Simulation summary

crystal, space group, case, theory, remark, result
gas-phase reaction GeH3(NH2) → GeH3 + NH2, -, -, r²SCAN-D4//PBE0-D3(BJ), not checked against measurements, bond strength as the dissociation enthalpy at T = 298 K 327.1 kJ mol⁻¹
transition state of the gas-phase abstraction Ru(EtCp)(dmpd) + OH → Ru(cyclo[C(CH2CH2)CHCHCHCH])(dmpd) + H2O, -, "doublet path; dmpd: 2,4-dimethylpentadienyl", ωB97X-D3(BJ), -, magnitude of ν_imag 1240 cm⁻¹; total Hirshfeld charge of the reactant 1 fragment 0.16 e; total spin population on the atoms of the first reactant 0.41
α-cristobalite SiO2(101) (Si-H coverage 4.9 nm⁻²), -, "HfCl4 adsorbed, 1.63 nm² surface unit cell", ωB97M-V//r²SCAN+rVV10, not checked against measurements, ΔE_ads for the molecularly adsorbed state (negative = stable) -0.45 eV
CaSi2, No. 166, "off-center substitutional Cl at the Si site, Si site, Wyckoff 6c, nearest neighbor Si, d_NN = 2.43 Å", r2SCAN, it's magnetic in only some functionals; its electronic state is unsure, "Ω_rel (supercell size: 192 sites) 16.4 Å³; shortest defect–Ca distance 2.63 Å; Cl defect-atom offset from the site center, Δr 0.90 Å; Bader charge of the Cl defect atom -0.84 e"
the gas-phase ligand exchange SiH3N(CH3)2 + Zn(C2H5)2 → SiH2(CH2CH3)(N(CH3)2) + ZnH(C2H5), -, -, transition-state theory with Eckart tunneling on PBE0-D3(BJ)//ωB97X-D3(BJ), not checked against measurements, log₁₀ of the second-order rate constant (cm³ molecule⁻¹ s⁻¹) in the infinite-pressure limit at 100 °C -27.6; log₁₀ of the second-order rate constant (cm³ molecule⁻¹ s⁻¹) in the infinite-pressure limit at 200 °C -25.3; log₁₀ of the second-order rate constant (cm³ molecule⁻¹ s⁻¹) in the infinite-pressure limit at 300 °C -23.7; log₁₀ of the second-order rate constant (cm³ molecule⁻¹ s⁻¹) in the infinite-pressure limit at 400 °C -22.6
SrPdGe3, No. 107, cell and coordinates from the r²SCAN meta-GGA, LAK + Boltzmann transport with a constant mean free path, not checked against measurements, "three-axis-averaged transverse orbital Δρ/ρ(0) at Bℓ = 100 T nm (ℓ the mean free path) 1.5 %; three-axis-averaged transverse orbital Δρ/ρ(0) at Bℓ = 1000 T nm (ℓ the mean free path) 42 %; orbital contribution to the longitudinal magnetoresistance at Bλ = 100 T nm, averaged over x, y and z 0.68 %; orbital contribution to the longitudinal magnetoresistance at Bλ = 1000 T nm, averaged over x, y and z 14 %"
amorphous Si3N4 with surface densities of 4.3 NH2 and 4.3 NH per nm², -, "reaction N-H* + Mo(NMe2)4 → N-Mo(NMe2)3* + HNMe2 (Mo(NMe2)4 = tetrakis(dimethylamido)molybdenum), 1.16 nm² surface unit cell", r²SCAN+rVV10, its edge-sharing tetrahedra may be unusually reactive; one patch of a glass that a learned potential made; the slab has a lower form, product-state length of the newly formed Mo–N bond 1.99 Å
CH2-bridged OSG (SiCOH) with CH2 at 25% of the bridging sites (modeled as Si32C16O48H32), -, "one Xe atom, most favorable site in one cell, center to nearest glass atom 2.72 Å before insertion, shortest contact after insertion 2.89 Å for Xe–H, no thermal motion", r²SCAN+rVV10, the glass is a bond-switching model, "ω_harm of the guest (highest mode, fixed host) 70 cm⁻¹; 2nd highest harmonic frequency from the guest-only partial Hessian 60 cm⁻¹; 3rd highest harmonic eigenfrequency of the guest with the glass immobilised 30 cm⁻¹"
O_i in low-density a-InGaZnO4 (ρ = 4.75 g/cm³), -, "site whose relaxed q = 0 state is a peroxy group, bonds in Å: first O to Ga 1.89 and In 2.15, second O to Zn 2.05 and In 2.22", r2SCAN, "a learned potential made the glass; not checked against measurements, and a related check on crystals missed; one site in one model; includes a lasting rearrangement of the glass", trap level E_t − E_v (0/-2) 0.34 eV
gaseous Mo(PH3), -, name: (phosphine)molybdenum, CCSD(T)//ωB97X-D3(BJ), "not checked against measurements; a species has a lower, rearranged form; the ion is at best metastable", adiabatic electron affinity 0.49 eV
surface reaction H2O* + Cl* → HCl* + OH* on the Si-terminated (112) surface of tetragonal MoSi2, -, -, r²SCAN+rVV10//rev-vdW-DF2, the same calculation in rev-vdW-DF2 missed its lab check; a lower minimum lies just before the saddle; the top lies below the separated reactants or products, ΔE‡ from the separately adsorbed reactants 0.33 eV
an In dangling bond (backed by two P and one O) near the interface of Al2O3 on In-terminated InP(001), -, "0.4 Å into the InP from interface 1, the upper cation-terminated (001) face of InP against Al2O3, Fermi level at the VBM of InP, against H2 molecules", r2SCAN, one site in one model; not checked against measurements, formation energy relative to the H-passivated site (q = 0) 0.46 eV; formation energy relative to the H-passivated site (q = -1) 1.63 eV
gaseous RuH2(CO)⁺, -, "doublet, rearranged, cation of: carbonyldihydridoruthenium", PBE0-D3(BJ)//ωB97X-D3(BJ), a ground state's spin is unsure, E_el(quartet) − E_el(doublet) 0.04 eV
Si, No. 227, "interstitial C at the perfect 60° dislocation, Burgers vector 1/2⟨110⟩, line along ⟨110⟩, glide plane (111), core structure: glide set, with a 5/7 ring and its core atoms paired along the line, one defect per 15.4 Å of line", dielectric-dependent r²SCAN hybrid on r²SCAN geometries, the same calculation in r2SCAN missed its lab check, "defect–dislocation binding energy for q = 0, positive for attraction 1.97 eV"
"OH-covered Cu2O(100) (5.6 bridging OH per nm²), a model for native Cu oxide", -, "reaction O-H* + HfCl4 → O-HfCl3* + HCl at a full inhibitor layer of ethanol (bound by EtOH + OH* → C2H5O* + H2O; 5.6 per nm²), less one molecule per cell,, 1.43 nm² surface unit cell", r²SCAN+rVV10, -, transition-state Bader charge of the reacting O atom -1.23 e; transition-state Bader charge of the reacting H atom 0.42 e; transition-state Bader charge of the reacting Hf atom 2.45 e; transition-state Bader charge of the reacting Cl atom -0.47 e
RuAl(430), No. 221, "unreconstructed stepped surface with (110) terraces, edge termination favoured by PBEsol at midpoint chemical potentials, minimum coordination number 8 (on Al), Al-enriched by 0.5 atoms per period vs. bulk and terraces", r²SCAN+rVV10 on rescaled PBEsol geometries, not checked against measurements, surface energy γ (chemical potentials midway between the pure elements' limits) 2.57 J/m²